Ag2 Al1 Sc1 (Fm-3m), orientation-averaged, single crystal, diffuse surface scattering (p = 0) by RPBE + a Boltzmann size-effect model (remark: not checked against measurements; its bulk resistivity comes from a calculation that missed its lab check) -> square-wire resistivity at 295 K (5 nm wide) 48.7 μΩ cm, square-wire resistivity at 295 K (10 nm wide) 33.7 μΩ cm, square-wire resistivity at 295 K (20 nm wide) 26.3 μΩ cm, square-wire resistivity at 295 K (50 nm wide) 22.1 μΩ cm
Au3 In1 (Pmmn), (100) top surface, current along [001], single crystal, fully diffuse surfaces, setting with a < b by r²SCAN + a Boltzmann size-effect model (remark: not checked against measurements; its bulk resistivity comes from a calculation that missed its lab check) -> square-wire resistivity at 295 K (5 nm wide) 31.9 μΩ cm, square-wire resistivity at 295 K (10 nm wide) 22.8 μΩ cm, square-wire resistivity at 295 K (20 nm wide) 17.7 μΩ cm